DFT results

Calculations on Ag2Ga2SSe3 [P3m1, no. 156] with PBE+D3(BJ) (remark: without LO-TO splitting) yield a highest zone-center phonon of 309 cm⁻¹. With revPBE, we obtain for MnRuAs [P-62m] a calculated band gap of 0.00 eV. Calculations on CoIrNi2Si8 [R-3m, no. 166] ([0001] axis strained uniaxially by -1%) with DFT-PBEsol yield a volume of 13.4 Å³ per atom. Calculations on HgF [I4/mmm, no. 139] with r2SCAN+D3(BJ) yield a lattice constant a of 3.610 Å, a lattice constant c of 11.07 Å, a density of 10.11 g/cm³, a mean distance to the nearest neighbour of 2.178 Å and a shortest distance from Hg to another atom of 2.178 Å. Experimentally, it has a = 3.66, c = 10.9 Å (calomel type (D3_1)) and a density of 8.73 g/cm³. Calculations on ScAlN2 [P3m1] with DFT-PBEsol (remark: without LO-TO splitting) yield a highest zone-center phonon of 745 cm⁻¹. Calculations on TiMoAl6 [P4/mmm] (-2.4% biaxial strain in the (001) plane) with EAM (force field) yield a volume of 16.8 Å³ per atom. Calculations on Ti2Nb2MoN5 [Cm, no. 8] ((001) plane strained biaxially by +1.2%) with PET-OMAD-S (machine-learned potential) yield an energy relative to the unstrained cell of 4.054 meV/atom and a mean in-plane stress, positive in tension of 5.294 GPa. Calculations on Cd2SeTe [Cm, no. 8] ((001) plane strained biaxially by +1%) with HSE06@PBE yield a calculated band gap of 1.13 eV.